Calculated properties

Si5Ge3SnC (Cm); PBEsol; DOS within ~0.4 eV of EF 0.087 states/eV per atom; energy relative to the composition-weighted average of Si5Ge3Sn2 and Si5Ge3C2 in their Cm forms 85.49 meV/atom
KNaSmNbO5(100) surface (P4/nmm), 5.6 Å film; HISS; CBM depth below vacuum 1.77 eV
Hf3TiBi2P2 (P3m1); r2SCAN+SOC (remark: doubtful: it includes the strain energy of another functional's geometry); formation enthalpy -0.89 eV atom⁻¹
MnCoGe (P31m); PBEsol+DMFT; largest long-lived d-shell local moment in the paramagnetic state 3.029 μB; largest instantaneous d-shell magnetic moment 3.286 μB
SrAgCu (P-6m2), (11-20) surface, 13.4 Å film; mBEEF; work function Φ 3.19 eV
Si11C (P3m1); r2SCAN; DOS within ~0.4 eV of EF 0.058 states/eV per atom
GeSnSiC3 (P1); r2SCAN (remark: doubtful: the gap is so narrow that the bands may be inverted); harmonic average of the effective mass of holes over crystal directions 0.417 m₀
Sr2CuO2Cl (R-3m), F(O), 1 in 8; PBEsol; ΔE_sub 0.80 eV